Simulation summary

Calculations on a Si dangling bond with mixed back-bonding (two O, one Si) near SiO2-covered Si(001), model 2 (0.9 Å into the amorphous SiO2 from interface 1, total charge -1, reaction: Si-H + H in a bond of the channel → bare Si + H2) with r2SCAN meta-GGA (remark: one path at one site in one model; the bonds that change differ from those named; an end point may not be fully relaxed; only H's modes are counted; the same calculation in HSE06 missed its lab check) yield a ZPE correction to Ea,fwd with ordinary hydrogen (protium) of -0.107 eV, a zero-point energy correction to the forward activation energy, with deuterium of -0.076 eV, a zero-point vibrational energy correction to the reverse activation barrier, ordinary hydrogen (¹H) of -0.088 eV, a ZPE correction to the reverse activation energy (D) of -0.062 eV, a ZPE correction to the reaction energy (H) of -0.019 eV and a ZPE correction to ΔE_rxn with D in place of H of -0.014 eV.
Calculations on a regular Si-O bond near the interface of amorphous SiO2 on amorphous InGaZnO4 (model 2) (2.1 Å into the amorphous SiO2 from interface 1, total charge 0, reaction: Si-O + HF → Si-F + H-O) with r2SCAN meta-GGA (remark: one path at one site in one model; may include a change elsewhere in the stack; only H's modes are counted, with one too many at the saddle; not checked against measurements) yield a ZPE correction to Ea,fwd with ordinary hydrogen (protium) of -0.043 eV, a zero-point energy correction to the forward activation energy, with deuterium of -0.030 eV, a zero-point vibrational energy correction to the reverse activation barrier, ordinary hydrogen (¹H) of -0.064 eV, a ZPE correction to the reverse activation energy (D) of -0.045 eV, a ZPE correction to the reaction energy (H) of 0.021 eV and a ZPE correction to ΔE_rxn with D in place of H of 0.015 eV.
With r2SCAN meta-GGA, we obtain for a regular Si-O bond near the interface of SiO2 on Si0.75Ge0.25(001) strained to Si (0.6 Å into the Si0.75Ge0.25 from interface 1, total charge 0, reaction: Si-O + H2O → Si-OH + H-O) (remark: one path at one site in one model; the products have a lower arrangement; only H's modes are counted; not checked against measurements) a ZPE correction to Ea,fwd with ordinary hydrogen (protium) of -0.146 eV, a zero-point energy correction to the forward activation energy, with deuterium of -0.104 eV, a zero-point vibrational energy correction to the reverse activation barrier, ordinary hydrogen (¹H) of -0.125 eV, a ZPE correction to the reverse activation energy (D) of -0.088 eV, a ZPE correction to the reaction energy (H) of -0.022 eV and a ZPE correction to ΔE_rxn with D in place of H of -0.015 eV.
Calculations on an As DB (AsGaIn back-bonded) near Al2O3/In0.5Ga0.5As(001) with As termination (1.4 Å into the In0.5Ga0.5As from interface 2, the lower As-terminated (001) face of In0.5Ga0.5As against Al2O3, total charge -1, reaction: As-H + H in a bond of the channel → bare As + H2) with r2SCAN meta-GGA (remark: one path at one site in one model; the bonds that change differ from those named; only H's modes are counted; not checked against measurements) yield a ZPE correction to Ea,fwd with ordinary hydrogen (protium) of -0.118 eV, a zero-point energy correction to the forward activation energy, with deuterium of -0.083 eV, a zero-point vibrational energy correction to the reverse activation barrier, ordinary hydrogen (¹H) of -0.107 eV, a ZPE correction to the reverse activation energy (D) of -0.075 eV, a ZPE correction to the reaction energy (H) of -0.011 eV and a ZPE correction to ΔE_rxn with D in place of H of -0.008 eV.
With r2SCAN meta-GGA, we obtain for an N dangling bond (backed by three Ga) near the interface of Si3N4 on the polar faces of Al0.25Ga0.75N (0.9 Å into the Al0.25Ga0.75N from interface 2, the N face, (000-1), of Al0.25Ga0.75N against Si3N4, total charge +1, reaction: N-H + H on an anion → bare N + H2) (remark: one path at one site in one model; the end is hardly a minimum; only H's modes are counted; not checked against measurements) a ZPE correction to Ea,fwd with ordinary hydrogen (protium) of -0.227 eV, a zero-point energy correction to the forward activation energy, with deuterium of -0.161 eV, a zero-point vibrational energy correction to the reverse activation barrier, ordinary hydrogen (¹H) of -0.016 eV, a ZPE correction to the reverse activation energy (D) of -0.011 eV, a ZPE correction to the reaction energy (H) of -0.212 eV and a ZPE correction to ΔE_rxn with D in place of H of -0.150 eV.
With r2SCAN meta-GGA, we obtain for an O vacancy near the interface of amorphous ZrO2 on amorphous SiO2 (0.3 Å into the amorphous ZrO2 from interface 1, total charge +1, reaction: H in the O vacancy → the vacancy + H on a nearby anion) (remark: one path at one site in one model; may include a change elsewhere in the stack; only H's modes are counted; not checked against measurements) a ZPE correction to Ea,fwd with ordinary hydrogen (protium) of -0.081 eV, a zero-point energy correction to the forward activation energy, with deuterium of -0.057 eV, a zero-point vibrational energy correction to the reverse activation barrier, ordinary hydrogen (¹H) of -0.129 eV, a ZPE correction to the reverse activation energy (D) of -0.091 eV, a ZPE correction to the reaction energy (H) of 0.048 eV and a ZPE correction to ΔE_rxn with D in place of H of 0.034 eV.
Calculations on a-HfO2/a-In3GaZn2O8 interface with a nearby oxygen vacancy (0.0 Å into the amorphous HfO2 from interface 2, total charge 0, reaction: the O vacancy + H2 → 2 H on its cations) with r2SCAN meta-GGA (remark: one path at one site in one model; may include a change elsewhere in the stack; an end point may not be fully relaxed; only H's modes are counted; not checked against measurements) yield a ZPE correction to Ea,fwd with ordinary hydrogen (protium) of -0.114 eV, a zero-point energy correction to the forward activation energy, with deuterium of -0.081 eV, a zero-point vibrational energy correction to the reverse activation barrier, ordinary hydrogen (¹H) of -0.058 eV, a ZPE correction to the reverse activation energy (D) of -0.041 eV, a ZPE correction to the reaction energy (H) of -0.056 eV and a ZPE correction to ΔE_rxn with D in place of H of -0.040 eV.
With r2SCAN meta-GGA, we obtain for near-interface regular Zn–O bond, a-Al2O3 on a-InGaZn4O7 (0.1 Å into the amorphous InGaZn4O7 from interface 2, total charge 0, reaction: Zn-O + H2 → Zn-H + H-O) (remark: one path at one site in one model; only H's modes are counted; not checked against measurements) a ZPE correction to Ea,fwd with ordinary hydrogen (protium) of -0.048 eV, a zero-point energy correction to the forward activation energy, with deuterium of -0.034 eV, a zero-point vibrational energy correction to the reverse activation barrier, ordinary hydrogen (¹H) of -0.104 eV, a ZPE correction to the reverse activation energy (D) of -0.073 eV, a ZPE correction to the reaction energy (H) of 0.056 eV and a ZPE correction to ΔE_rxn with D in place of H of 0.039 eV.
Calculations on near-interface regular Ga–O bond, a-HfO2 on a-InGa3Zn2O8 (2.2 Å into the amorphous InGa3Zn2O8 from interface 1, total charge 0, reaction: Ga-O + H2O → Ga-OH + H-O) with r2SCAN meta-GGA (remark: one path at one site in one model; may include a change elsewhere in the stack; only H's modes are counted, with one too many at the saddle; not checked against measurements) yield a ZPE correction to Ea,fwd with ordinary hydrogen (protium) of 0.003 eV, a zero-point energy correction to the forward activation energy, with deuterium of 0.002 eV, a zero-point vibrational energy correction to the reverse activation barrier, ordinary hydrogen (¹H) of -0.008 eV, a ZPE correction to the reverse activation energy (D) of -0.005 eV, a ZPE correction to the reaction energy (H) of 0.010 eV and a ZPE correction to ΔE_rxn with D in place of H of 0.007 eV.
Calculations on a Si dangling bond backed by two C and one N near the nitrided SiO2/4H-SiC(11-20) interface (0.6 Å into the 4H-SiC from interface 1, total charge 0, reaction: Si-H + H2O → Si-OH + H2) with r2SCAN meta-GGA (remark: one path at one site in one model; only H's modes are counted; not checked against measurements) yield a ZPE correction to Ea,fwd with ordinary hydrogen (protium) of -0.153 eV, a zero-point energy correction to the forward activation energy, with deuterium of -0.108 eV, a zero-point vibrational energy correction to the reverse activation barrier, ordinary hydrogen (¹H) of -0.034 eV, a ZPE correction to the reverse activation energy (D) of -0.024 eV, a ZPE correction to the reaction energy (H) of -0.119 eV and a ZPE correction to ΔE_rxn with D in place of H of -0.084 eV.
Calculations on an As dangling bond (backed by two Ga and one Al) near the interface of Al2O3 on As-terminated GaAs(001) (1.0 Å into the GaAs from interface 2, the lower As-terminated (001) face of GaAs against Al2O3, total charge 0, reaction: As-H → bare As + H in a nearby bond) with r2SCAN meta-GGA (remark: one path at one site in one model; the bonds that change differ from those named; the products have a lower arrangement; only H's modes are counted; not checked against measurements) yield a ZPE correction to Ea,fwd with ordinary hydrogen (protium) of -0.091 eV, a zero-point energy correction to the forward activation energy, with deuterium of -0.065 eV, a zero-point vibrational energy correction to the reverse activation barrier, ordinary hydrogen (¹H) of -0.076 eV, a ZPE correction to the reverse activation energy (D) of -0.054 eV, a ZPE correction to the reaction energy (H) of -0.016 eV and a ZPE correction to ΔE_rxn with D in place of H of -0.011 eV.
Calculations on Si dangling bond with mixed Ge/O/Si backbonding near the interface of a HfO2/SiO2 stack on Si0.75Ge0.25(001) pseudomorphic to Si (0.6 Å into the Si0.75Ge0.25 from interface 1, the upper (001) face of Si0.75Ge0.25 against SiO2, total charge 0, reaction: Si-H → bare Si + H on a nearby anion) with r2SCAN meta-GGA (remark: one path at one site in one model; the products have a lower arrangement; only H's modes are counted; the same calculation in HSE06 missed its lab check) yield a ZPE correction to Ea,fwd with ordinary hydrogen (protium) of 0.067 eV, a zero-point energy correction to the forward activation energy, with deuterium of 0.048 eV, a zero-point vibrational energy correction to the reverse activation barrier, ordinary hydrogen (¹H) of -0.019 eV, a ZPE correction to the reverse activation energy (D) of -0.014 eV, a ZPE correction to the reaction energy (H) of 0.087 eV and a ZPE correction to ΔE_rxn with D in place of H of 0.061 eV.
Calculations on a Ga dangling bond back-bonded to three N atoms near the interface of SiO2 on the polar faces of GaN (0.7 Å into the GaN from interface 1, the Ga face, (0001), of GaN against SiO2, total charge 0, reaction: among the atoms of Ga• + HF, a step that breaks N-Ga, Ga-F and O-H and forms Ga-H, Ga-F and Ga-O) with r2SCAN meta-GGA (remark: one path at one site in one model; a more direct path may be much lower; more than one step, with one saddle converged; only H's modes are counted, with one too many at the saddle; not checked against measurements) yield a ZPE correction to Ea,fwd with ordinary hydrogen (protium) of -0.212 eV, a zero-point energy correction to the forward activation energy, with deuterium of -0.150 eV, a zero-point vibrational energy correction to the reverse activation barrier, ordinary hydrogen (¹H) of -0.108 eV, a ZPE correction to the reverse activation energy (D) of -0.076 eV, a ZPE correction to the reaction energy (H) of -0.104 eV and a ZPE correction to ΔE_rxn with D in place of H of -0.074 eV.
With r2SCAN meta-GGA, we obtain for a-Al2O3/a-In3GaZn2O8 interface with a nearby oxygen vacancy (0.4 Å into the amorphous In3GaZn2O8 from interface 1, total charge 0, reaction: the O vacancy + H2 → 2 H on its cations) (remark: one path at one site in one model; only H's modes are counted; not checked against measurements) a ZPE correction to Ea,fwd with ordinary hydrogen (protium) of -0.114 eV, a zero-point energy correction to the forward activation energy, with deuterium of -0.080 eV, a zero-point vibrational energy correction to the reverse activation barrier, ordinary hydrogen (¹H) of -0.106 eV, a ZPE correction to the reverse activation energy (D) of -0.075 eV, a ZPE correction to the reaction energy (H) of -0.008 eV and a ZPE correction to ΔE_rxn with D in place of H of -0.006 eV.
With r2SCAN meta-GGA, we obtain for Si dangling bond back-bonded to two Si and one O near the interface of the HfO2/SiO2/Si(001) stack (0.6 Å into the Si from interface 1, the upper (001) face of Si against SiO2, total charge 0, reaction: Si-H + HCl → Si-Cl + H2) (remark: one path at one site in one model; the products have a lower arrangement; only H's modes are counted, with one too many at the saddle; not checked against measurements) a ZPE correction to Ea,fwd with ordinary hydrogen (protium) of 0.028 eV, a zero-point energy correction to the forward activation energy, with deuterium of 0.020 eV, a zero-point vibrational energy correction to the reverse activation barrier, ordinary hydrogen (¹H) of 0.069 eV, a ZPE correction to the reverse activation energy (D) of 0.049 eV, a ZPE correction to the reaction energy (H) of -0.041 eV and a ZPE correction to ΔE_rxn with D in place of H of -0.029 eV.
With r2SCAN meta-GGA, we obtain for a Ga dangling bond back-bonded to three N atoms near the interface of SiO2 on the polar faces of Al0.25Ga0.75N (0.6 Å into the Al0.25Ga0.75N from interface 1, the metal face, (0001), of Al0.25Ga0.75N against SiO2, total charge 0, reaction: Ga• + H2O → Ga-OH + H) (remark: one path at one site in one model; the released atom ends up bonded, not free; may include a change elsewhere in the stack; the reactants have a lower arrangement; the products have a lower arrangement; only H's modes are counted, with one too many at the saddle; not checked against measurements) a ZPE correction to Ea,fwd with ordinary hydrogen (protium) of -0.218 eV, a zero-point energy correction to the forward activation energy, with deuterium of -0.155 eV, a zero-point vibrational energy correction to the reverse activation barrier, ordinary hydrogen (¹H) of -0.011 eV, a ZPE correction to the reverse activation energy (D) of -0.007 eV, a ZPE correction to the reaction energy (H) of -0.208 eV and a ZPE correction to ΔE_rxn with D in place of H of -0.147 eV.
Calculations on a-Y2O3/a-SiO2 interface with a nearby oxygen vacancy (0.7 Å into the amorphous Y2O3 from interface 1, total charge +1, reaction: H in the O vacancy → the vacancy + H on a nearby anion) with r2SCAN meta-GGA (remark: one path at one site in one model; the products have a lower arrangement; only H's modes are counted; not checked against measurements) yield a ZPE correction to Ea,fwd with ordinary hydrogen (protium) of -0.067 eV, a zero-point energy correction to the forward activation energy, with deuterium of -0.048 eV, a zero-point vibrational energy correction to the reverse activation barrier, ordinary hydrogen (¹H) of -0.149 eV, a ZPE correction to the reverse activation energy (D) of -0.105 eV, a ZPE correction to the reaction energy (H) of 0.082 eV and a ZPE correction to ΔE_rxn with D in place of H of 0.058 eV.
Calculations on a regular Ga-O bond near the interface of amorphous Al2O3 on β-Ga2O3(-201) (1.8 Å into the β-Ga2O3 from interface 1, total charge 0, reaction: Ga-O + H2 → Ga-H + H-O) with r2SCAN meta-GGA (remark: one path at one site in one model; an end point may not be fully relaxed; the reactants have a lower arrangement; the products have a lower arrangement; only H's modes are counted; not checked against measurements) yield a ZPE correction to Ea,fwd with ordinary hydrogen (protium) of -0.062 eV, a zero-point energy correction to the forward activation energy, with deuterium of -0.044 eV, a zero-point vibrational energy correction to the reverse activation barrier, ordinary hydrogen (¹H) of -0.080 eV, a ZPE correction to the reverse activation energy (D) of -0.057 eV, a ZPE correction to the reaction energy (H) of 0.019 eV and a ZPE correction to ΔE_rxn with D in place of H of 0.013 eV.
With r2SCAN meta-GGA, we obtain for a Si dangling bond (backed by three Si, a model of the Pb1 centre) near the interface of Si4O5N2/Si(001) (1.0 Å into the Si from interface 2, total charge -1, reaction: Si-H → bare Si + H in a nearby bond) (remark: one path at one site in one model; the products have a lower arrangement; a carrier stays in the bands, so the reacting atoms have another charge; only H's modes are counted, with one too many at the saddle; the same calculation in HSE06 missed its lab check) a ZPE correction to Ea,fwd with ordinary hydrogen (protium) of -0.060 eV, a zero-point energy correction to the forward activation energy, with deuterium of -0.042 eV, a zero-point vibrational energy correction to the reverse activation barrier, ordinary hydrogen (¹H) of -0.065 eV, a ZPE correction to the reverse activation energy (D) of -0.046 eV, a ZPE correction to the reaction energy (H) of 0.005 eV and a ZPE correction to ΔE_rxn with D in place of H of 0.004 eV.
With r2SCAN meta-GGA, we obtain for a Si dangling bond back-bonded to three N atoms near the interface of Si3N4 on the polar faces of GaN (5.1 Å into the amorphous Si3N4 from interface 2, the N face, (000-1), of GaN against Si3N4, total charge +1, reaction: Si-H + H on an anion → bare Si + H2) (remark: one path at one site in one model; the H2 is bound to the site; only H's modes are counted; not checked against measurements) a ZPE correction to Ea,fwd with ordinary hydrogen (protium) of -0.195 eV, a zero-point energy correction to the forward activation energy, with deuterium of -0.138 eV, a zero-point vibrational energy correction to the reverse activation barrier, ordinary hydrogen (¹H) of -0.037 eV, a ZPE correction to the reverse activation energy (D) of -0.026 eV, a ZPE correction to the reaction energy (H) of -0.158 eV and a ZPE correction to ΔE_rxn with D in place of H of -0.112 eV.
Calculations on a V_O defect in the vicinity of the interface between a-Al2O3 and the (001) surface of SnO (2.7 Å into the SnO from interface 1, total charge +1, reaction: H in the O vacancy → the vacancy + H on a nearby anion) with r2SCAN+rVV10 (remark: one path at one site in one model; only H's modes are counted; not checked against measurements) yield a ZPE correction to Ea,fwd with ordinary hydrogen (protium) of -0.033 eV, a zero-point energy correction to the forward activation energy, with deuterium of -0.023 eV, a zero-point vibrational energy correction to the reverse activation barrier, ordinary hydrogen (¹H) of -0.189 eV, a ZPE correction to the reverse activation energy (D) of -0.134 eV, a ZPE correction to the reaction energy (H) of 0.157 eV and a ZPE correction to ΔE_rxn with D in place of H of 0.111 eV.
Calculations on a Ge dangling bond bonded to two Si atoms and one Ge atom near the interface between SiO2 and fully relaxed Si0.25Ge0.75(001) (1.4 Å into the Si0.25Ge0.75 from interface 1, total charge +1, reaction: Ge-H + H on an anion → bare Ge + H2) with r2SCAN meta-GGA (remark: one path at one site in one model; the reactants have a lower arrangement; only H's modes are counted; the same calculation in HSE06 missed its lab check) yield a ZPE correction to Ea,fwd with ordinary hydrogen (protium) of -0.113 eV, a zero-point energy correction to the forward activation energy, with deuterium of -0.080 eV, a zero-point vibrational energy correction to the reverse activation barrier, ordinary hydrogen (¹H) of -0.021 eV, a ZPE correction to the reverse activation energy (D) of -0.015 eV, a ZPE correction to the reaction energy (H) of -0.093 eV and a ZPE correction to ΔE_rxn with D in place of H of -0.065 eV.
With r2SCAN meta-GGA, we obtain for a Ge dangling bond with three Ge back-bonds in the near-interface region of Ge(001) covered by GeO2 (1.5 Å into the Ge from interface 2, total charge +1, reaction: Ge-H + H on an anion → bare Ge + H2) (remark: one path at one site in one model; a higher saddle may be missing; the reactants have a lower arrangement; a lower spin state wasn't relaxed; only H's modes are counted; not checked against measurements) a ZPE correction to Ea,fwd with ordinary hydrogen (protium) of -0.142 eV, a zero-point energy correction to the forward activation energy, with deuterium of -0.101 eV, a zero-point vibrational energy correction to the reverse activation barrier, ordinary hydrogen (¹H) of 0.034 eV, a ZPE correction to the reverse activation energy (D) of 0.024 eV, a ZPE correction to the reaction energy (H) of -0.177 eV and a ZPE correction to ΔE_rxn with D in place of H of -0.125 eV.
Calculations on a vacant O site near the interface of (001)-oriented monoclinic HfO2 on amorphous SiO2 (2.2 Å into the amorphous SiO2 from interface 1, total charge 0, reaction: among the atoms of Si-Si + a free H atom, a step that breaks Si-Si and Si-O and forms Si-H) with r2SCAN meta-GGA (remark: one path at one site in one model; a more direct path may be much lower; the start is hardly a minimum; only H's modes are counted; not checked against measurements) yield a ZPE correction to Ea,fwd with ordinary hydrogen (protium) of 0.019 eV, a zero-point energy correction to the forward activation energy, with deuterium of 0.013 eV, a zero-point vibrational energy correction to the reverse activation barrier, ordinary hydrogen (¹H) of -0.200 eV, a ZPE correction to the reverse activation energy (D) of -0.141 eV, a ZPE correction to the reaction energy (H) of 0.218 eV and a ZPE correction to ΔE_rxn with D in place of H of 0.155 eV.
With r2SCAN meta-GGA, we obtain for a dangling bond on Si back-bonded to one Ge, one O and one Si near the interface between SiO2 and Si0.5Ge0.5(001) strained to the Si lattice (0.7 Å into the Si0.5Ge0.5 from interface 2, total charge 0, reaction: Si• + H2O → Si-OH + H) (remark: one path at one site in one model; the released atom ends up bonded, not free; only H's modes are counted, with one too many at the saddle; not checked against measurements) a ZPE correction to Ea,fwd with ordinary hydrogen (protium) of -0.003 eV, a zero-point energy correction to the forward activation energy, with deuterium of -0.002 eV, a zero-point vibrational energy correction to the reverse activation barrier, ordinary hydrogen (¹H) of 0.129 eV, a ZPE correction to the reverse activation energy (D) of 0.091 eV, a ZPE correction to the reaction energy (H) of -0.132 eV and a ZPE correction to ΔE_rxn with D in place of H of -0.093 eV.
With r2SCAN meta-GGA, we obtain for oxygen vacancy near the interface of (0001)-oriented Al0.25Ga0.75N with Al2O3 (4.8 Å into the amorphous Al2O3 from interface 1, the Ga face, (0001), of Al0.25Ga0.75N against Al2O3, total charge +1, reaction: H in the O vacancy → the vacancy + H on a nearby anion) (remark: one path at one site in one model; only H's modes are counted; not checked against measurements) a ZPE correction to Ea,fwd with ordinary hydrogen (protium) of -0.071 eV, a zero-point energy correction to the forward activation energy, with deuterium of -0.050 eV, a zero-point vibrational energy correction to the reverse activation barrier, ordinary hydrogen (¹H) of -0.161 eV, a ZPE correction to the reverse activation energy (D) of -0.114 eV, a ZPE correction to the reaction energy (H) of 0.091 eV and a ZPE correction to ΔE_rxn with D in place of H of 0.064 eV.
Calculations on an O vacancy near the interface of amorphous Al2O3 on amorphous InGaZnO4 (1.5 Å into the amorphous InGaZnO4 from interface 1, total charge +1, reaction: H in the O vacancy → the vacancy + H on a nearby anion) with r2SCAN meta-GGA (remark: one path at one site in one model; only H's modes are counted; not checked against measurements) yield a ZPE correction to Ea,fwd with ordinary hydrogen (protium) of -0.049 eV, a zero-point energy correction to the forward activation energy, with deuterium of -0.035 eV, a zero-point vibrational energy correction to the reverse activation barrier, ordinary hydrogen (¹H) of -0.179 eV, a ZPE correction to the reverse activation energy (D) of -0.127 eV, a ZPE correction to the reaction energy (H) of 0.130 eV and a ZPE correction to ΔE_rxn with D in place of H of 0.092 eV.
With r2SCAN meta-GGA, we obtain for a Ge dangling bond with three Ge back-bonds in the near-interface region of Ge(001) covered by HfO2 (0.7 Å into the Ge from interface 2, the lower (001) face of Ge against HfO2, total charge +1, reaction: Ge-H + H on an anion → bare Ge + H2) (remark: one path at one site in one model; the end was held apart, and is no minimum; the H2 is bound to the site; a doubtful saddle; no saddle lies above both ends; only H's modes are counted; not checked against measurements) a ZPE correction to Ea,fwd with ordinary hydrogen (protium) of -0.144 eV, a zero-point energy correction to the forward activation energy, with deuterium of -0.102 eV, a zero-point vibrational energy correction to the reverse activation barrier, ordinary hydrogen (¹H) of 0.000 eV, a ZPE correction to the reverse activation energy (D) of 0.000 eV, a ZPE correction to the reaction energy (H) of -0.144 eV and a ZPE correction to ΔE_rxn with D in place of H of -0.102 eV.
Calculations on an O vacancy near the interface of amorphous SiO2 on rutile SnO2(101) (0.3 Å into the rutile SnO2 from interface 1, total charge +1, reaction: H in the O vacancy → the vacancy + H on a nearby anion) with r2SCAN meta-GGA (remark: one path at one site in one model; only H's modes are counted; not checked against measurements) yield a ZPE correction to Ea,fwd with ordinary hydrogen (protium) of -0.060 eV, a zero-point energy correction to the forward activation energy, with deuterium of -0.042 eV, a zero-point vibrational energy correction to the reverse activation barrier, ordinary hydrogen (¹H) of -0.133 eV, a ZPE correction to the reverse activation energy (D) of -0.094 eV, a ZPE correction to the reaction energy (H) of 0.073 eV and a ZPE correction to ΔE_rxn with D in place of H of 0.052 eV.
With r2SCAN meta-GGA, we obtain for a-HfO2/a-In2O3 interface with a nearby oxygen vacancy (2.6 Å into the amorphous In2O3 from interface 2, total charge 0, reaction: the O vacancy + H2 → 2 H on its cations) (remark: one path at one site in one model; may include a change elsewhere in the stack; only H's modes are counted; not checked against measurements) a ZPE correction to Ea,fwd with ordinary hydrogen (protium) of -0.141 eV, a zero-point energy correction to the forward activation energy, with deuterium of -0.100 eV, a zero-point vibrational energy correction to the reverse activation barrier, ordinary hydrogen (¹H) of -0.078 eV, a ZPE correction to the reverse activation energy (D) of -0.055 eV, a ZPE correction to the reaction energy (H) of -0.064 eV and a ZPE correction to ΔE_rxn with D in place of H of -0.045 eV.
With r2SCAN meta-GGA, we obtain for N_2O≡Si dangling bond near the Si(001)/Si2N2O interface (3.5 Å into the amorphous Si2N2O from interface 1, total charge 0, reaction: Si• + HCl → Si-Cl + H) (remark: one path at one site in one model; an end point may not be fully relaxed; more than one step, with one saddle converged; the path dips below its start; the products have a lower arrangement; only H's modes are counted; not checked against measurements) a ZPE correction to Ea,fwd with ordinary hydrogen (protium) of -0.141 eV, a zero-point energy correction to the forward activation energy, with deuterium of -0.100 eV, a zero-point vibrational energy correction to the reverse activation barrier, ordinary hydrogen (¹H) of -0.016 eV, a ZPE correction to the reverse activation energy (D) of -0.011 eV, a ZPE correction to the reaction energy (H) of -0.125 eV and a ZPE correction to ΔE_rxn with D in place of H of -0.089 eV.
Calculations on oxygen vacancy near the interface of (0001)-oriented GaN with Al2O3 (1.1 Å into the amorphous Al2O3 from interface 2, the N face, (000-1), of GaN against Al2O3, total charge +1, reaction: H in the O vacancy → the vacancy + H on a nearby anion) with r2SCAN meta-GGA (remark: one path at one site in one model; only H's modes are counted; not checked against measurements) yield a ZPE correction to Ea,fwd with ordinary hydrogen (protium) of -0.080 eV, a zero-point energy correction to the forward activation energy, with deuterium of -0.057 eV, a zero-point vibrational energy correction to the reverse activation barrier, ordinary hydrogen (¹H) of -0.173 eV, a ZPE correction to the reverse activation energy (D) of -0.123 eV, a ZPE correction to the reaction energy (H) of 0.093 eV and a ZPE correction to ΔE_rxn with D in place of H of 0.066 eV.